Computed values

PBEsol with a finer k-mesh on r2SCAN+rVV10 geometries predicts that a shorted capacitor of polar (Pca21) Hf0.5Zr0.5O2 (001) between Mo(110) electrodes (8 cation planes thick, ordered alloy, bcc Mo strained to fit the film, abrupt single-domain model, polarization counted from cubic fluorite, with La in place of all the outermost cations and 1/2 O removed for each outermost cation at its top interface, polarized away from the top interface) (remark: the same calculation in HSE06 missed its lab check) has an n-type Schottky barrier with polarisation pointing away from the interface of 1.98 eV, an electron barrier height for polarization directed toward the interface of 1.22 eV, a hole barrier Φ$_{h}$ at the interface with negative bound polarization charge of 2.05 eV and a hole Schottky barrier height with polarization pointing toward the interface of 2.82 eV.
LDA on r2SCAN+rVV10 geometries gives the Au(111)/wz-ZnO(0001)/Au(111) heterostructure under short-circuit conditions (8 cation planes thick, fcc Au strained to fit the film, abrupt single-domain model) (remark: the same calculation in HSE06 missed its lab check; an electrode reconstructed; carriers spilled into the film in r2SCAN+rVV10, so barriers and fields reflect a pinned band edge, not the interface) an n-type Schottky barrier with polarisation pointing away from the interface of 0.21 eV, an electron barrier height for polarization directed toward the interface of -0.25 eV, a hole barrier Φ$_{h}$ at the interface with negative bound polarization charge of 0.55 eV and a hole Schottky barrier height with polarization pointing toward the interface of 1.01 eV.
RPBE on r2SCAN+rVV10 geometries gives a slab of Pca2_1 HfO$_{2}$(001) in contact on both sides with the Ni face of short-circuited NiSi$_{2}$(001) electrodes (8 cation planes thick, fluorite-type NiSi2 strained to fit the film, abrupt single-domain model, polarization counted from cubic fluorite) (remark: the same calculation in HSE06 missed its lab check; the electrode is strained by up to 6.7%) an n-type Schottky barrier with polarisation pointing away from the interface of 2.64 eV, an electron barrier height for polarization directed toward the interface of 2.77 eV, a hole barrier Φ$_{h}$ at the interface with negative bound polarization charge of 1.94 eV and a hole Schottky barrier height with polarization pointing toward the interface of 1.80 eV.
PBEsol on r2SCAN+rVV10 geometries predicts that a shorted metal-ferroelectric-metal structure of Pca2_1 ZrO$_{2}$(001) with Mo-terminated MoN(0001) as top and bottom electrodes (8 cation planes thick, NiAs-type MoN strained to fit the film, abrupt single-domain model, polarization counted from cubic fluorite) (remark: the same calculation in HSE06 missed its lab check; the electrode is strained by up to 7.6%) has an n-type Schottky barrier with polarisation pointing away from the interface of 0.96 eV, an electron barrier height for polarization directed toward the interface of 1.62 eV, a hole barrier Φ$_{h}$ at the interface with negative bound polarization charge of 2.89 eV and a hole Schottky barrier height with polarization pointing toward the interface of 2.22 eV.